Compound; Symmetry; System; Method; Remark; Surface energy relative to the bulk and H2 molecules [J/m²]
Si3GeSn2(11-20) surface; P3m1, no. 156; 6.3 Å slab, dangling bonds saturated with H; SevenNet-l3i5 (machine-learned potential); -; 0.385
ordered Si0.5Ge0.25Sn0.25(11-20) surface; R3m, no. 160; 6.2 Å slab, dangling bonds saturated with H; MACE-MPA-0 (machine-learned potential); -; 0.145
SnSi2Ge3(100) surface; Pmn21, no. 31; 4.0 Å slab, dangling bonds saturated with H; DFT-r2SCAN; -; 0.245
GeSi5; P3m1; (11-20) surface, 5.9 Å film, hydrogen-capped; DFT-PBE; -; 0.157
Si (silicon); -; (110) surface, 17.4 Å slab, dangling bonds saturated with H; PET-OMat-S (machine-learned potential); -; 0.088
Ge (germanium); -; (111) surface, 9.8 Å slab, dangling bonds saturated with H; DFT (LDA); -; 0.275
ordered Si0.5Ge0.5(100) surface; Iba2, no. 45; 6.8 Å slab, dangling bonds saturated with H; revPBE; doubtful: it includes the strain energy of another functional's geometry; 0.207
ordered Sn0.25Ge0.75(11-20) surface; P3m1, no. 156; 4.2 Å slab, dangling bonds saturated with H; DFT (LDA); -; 0.185
GeSi2; C2/c; (001) surface, 12.9 Å film, hydrogen-capped; BLYP; doubtful: it includes the strain energy of another functional's geometry; 0.053
zinc-blende Sn0.5Ge0.5(110) surface; -; 4.4 Å slab, dangling bonds saturated with H; optB88-vdW; doubtful: it includes the strain energy of another functional's geometry; 0.486
Ge5Si; Imm2; (010) surface, 6.1 Å film, hydrogen-capped; PET-MAD-S 1.6 (machine-learned potential); -; 0.436
ordered Si0.25Ge0.75(11-20) surface; P3m1, no. 156; 8.0 Å slab, dangling bonds saturated with H; PET-OMat-S (machine-learned potential); -; 0.205